Calculated properties

With DFT (r2SCAN), we obtain for BaCa8As6 (space group R-3) a static dielectric constant of 14.9.
With DFT (r2SCAN), we obtain for Mg3HfTi2N6 (space group No. 12) a hole mass (harmonic mean over directions) of 0.435 m_e.
With PET-OMat-S (machine-learned potential), we obtain for Ta2V (space group No. 129) a formation energy of 0.04 eV per atom.
With hybrid DFT (HSE06), we obtain for LiIrTe2 (space group No. 166) (remark: without LO-TO splitting) a highest zone-center phonon of 188 cm⁻¹.
Calculations on YPdZn (space group Cmcm) with PET-OMAD-S (machine-learned potential) yield a formation energy of -0.73 eV per atom.
Calculations on InSbO3 (space group No. 160) with MACE-MPA-0 (machine-learned potential) yield a shear modulus (Hill average) of 15.26 GPa, a Young's modulus (Hill average) of 42.40 GPa, an elastic constant C11 of 133.5 GPa, an elastic constant C12 of 83.25 GPa, an elastic constant C13 of 26.84 GPa and an elastic constant C33 of 78.05 GPa.
With AM05, we obtain for RuCuBi2O6 (space group No. 146) (remark: not the ground state; doubtful: this method may have relaxed the cell to another structure than the given one) a density of states within about 0.2 eV of the Fermi level of 0.532 states/eV per atom, a spin polarisation near the Fermi level of -9.62 % and a largest spin moment on one atom of 1.230 μB.
With PET-OMat-S (machine-learned potential), we obtain for BaSr2Cd (space group I4/mmm) a volume of 47.2 Å³ per atom.
Calculations on ScGa2N3 (space group No. 44) with SCAN0 yield a theoretical smallest direct gap of 4.715 eV.
Calculations on NaPSe2 (space group No. 166) with WC (remark: doubtful) yield a hole mass (harmonic mean over directions) of 0.665 m_e.
Calculations on ScGa2AlN4 (space group Cmmm) with hybrid DFT (HSE06) yield a theoretical band gap of 1.67 eV.
With mTASK, we obtain for Ni2GeO4 (space group Fd-3m) (-2% biaxial strain in the (001) plane) a largest spin moment on one atom of 1.721 μB. In experiments on unstrained Ni2GeO4 (spinel, Fd-3m), the ordered moment is 2.2 μB (for Ni, neutron diffraction).